Computed values

| formula | space group | theory | result |
|---|---|---|---|
| AuCu4NiSn2 | No. 38 | GGA-PBEsol | D(E) averaged from about 0.2 eV below to about 0.2 eV above E_F 0.399 states/eV per atom |
| TiMo4Ru | C2/m | PET-OMat-S (machine-learned potential) | volume per atom 15.5 Å^3/atom |